Formula	Space group	System	Theory	Nearest-neighbour Hf–As distance, charge state +1 [Å]	Hf off-site displacement, q = +1 [Å]
CuAu-ordered GaAlAs2	P-4m2	Hf on Al's site, an ordered alloy	HSE06 hybrid DFT	2.59	0.02